Computed values

Q: What does PET-OMat-S (machine-learned potential) give for Co4ScMg (F-43m, No. 216)?
A: The Poisson's ratio (Voigt–Reuss–Hill average) is 0.341, the longitudinal acoustic velocity (polycrystalline average) is 5.324 km s⁻¹, the polycrystalline transverse sound velocity is 2.619 km s⁻¹ and the elastic Debye temperature θD is 367.9 K.

Task: estimate the DFT (PBEsol) result for CdHe2SnF6 (Fm-3m, No. 225).
Answer: Poisson's ratio (Voigt–Reuss–Hill average) 0.354